According to DD-PBE0 on HSE06 geometries, a C_O-C_O pair in quartz (SiO2) (space group P3221) (charge -1, spin 1/2, about C1 symmetry, nucleus: Si with 3 O at 1.62 to 1.64 Å and 1 C at 1.80 Å, 1.8 Å from the atom with the most spin) (remark: the isotropic part lacks core polarization) has a ²⁹Si Fermi contact term of 18.9 MHz and a ²⁹Si anisotropic HFCC A_aniso (A∥ = A_iso + 2A_aniso) of -2.31 MHz.
At the r²SCAN on HSE06 geometries level, a Va_Si-Va_C pair in 4H-SiC (4H polytype, charge -3, spin 1/2, on the hexagonal site of C and the quasi-cubic site of Si, about Cs symmetry, nucleus: Si with 3 C at 1.87 to 1.90 Å, with the most spin) (remark: the isotropic part lacks core polarization) shows a ²⁹Si Fermi contact term of -458 MHz and a ²⁹Si anisotropic HFCC A_aniso (A∥ = A_iso + 2A_aniso) of -49.3 MHz.